Cr3Pt9Ga4 in #123; DFT-PBE; enthalpy of formation -0.41 eV atom⁻¹
TaV2W3 in #65, +1.5% uniaxial strain along [100]; PET-OMat-S (machine-learned potential); total energy per atom referenced to zero strain 2.458 meV atom⁻¹; σ_uniaxial (tensile > 0) 3.384 GPa
tetragonal SrC2 in I4/mmm, +2% uniaxial strain along [001]; DFT-PBE; total energy per atom referenced to zero strain 3.118 meV atom⁻¹; σ_uniaxial (tensile > 0) 2.976 GPa
ordered Cd0.5Hg0.5S in #156, +2.4% biaxial strain in the (10-10) plane, other dimensions held; Stillinger-Weber (force field); total energy per atom referenced to zero strain 13.20 meV atom⁻¹; average in-plane normal stress (+ tensile, − compressive) 3.381 GPa